{"formula": "(311) NbMo surface", "sg": "Fd-3m, No. 227", "case": "7.7 Å film", "xc": "HISS", "density of states N(E) averaged over approximately EF ± 0.2 eV [states/eV per atom]": 0.754}
{"formula": "(001) EuGa surface", "sg": "C2/m, No. 12", "case": "5.2 Å film", "xc": "PBEsol+U+SOC", "density of states N(E) averaged over approximately EF ± 0.2 eV [states/eV per atom]": 0.810, "largest local spin magnetic moment μ_spin [μ_B]": 6.770, "largest single-atom μ_orb (magnitude) [μ_B]": 0.036}
{"formula": "(11-20) CoNiCu2 surface", "sg": "P-6m2, No. 187", "case": "4.9 Å film", "xc": "HISS", "remark": "doubtful: it includes the strain energy of another functional's geometry", "specific surface energy [J m-2]": 1.1}
{"formula": "Cu3AsSSe3", "sg": "Cm", "case": "Ge substituting for As, 1 in 4", "xc": "r2SCAN", "substitutional energy [eV]": -1.1}
{"formula": "(101) Mg2Pd surface", "sg": "I4/mcm, No. 140", "case": "10.5 Å film", "xc": "PBEsol", "density of states N(E) averaged over approximately EF ± 0.2 eV [states/eV per atom]": 0.438}
{"formula": "Zn2Al3", "sg": "P-3m1, No. 164", "case": "Ni(Al) defect (next to 6 Al and 6 Zn), 1 in 21", "xc": "r2SCAN", "density of states N(E) averaged over approximately EF ± 0.4 eV [states/eV per atom]": 0.382}
{"formula": "GaAl6N3P4", "sg": "R3m, No. 160", "case": "neutral Vac(Al) defect (site 5 of 6), 42-atom cell, from the pure elements", "xc": "PBEsol", "energy of formation [eV]": 2.6}
{"formula": "Ba2SrSeO6", "sg": "Fm-3m, No. 225", "case": "Br(O) defect, 1 in 24", "xc": "TM", "remark": "doubtful: it includes the strain energy of another functional's geometry", "substitutional energy [eV]": 4.0}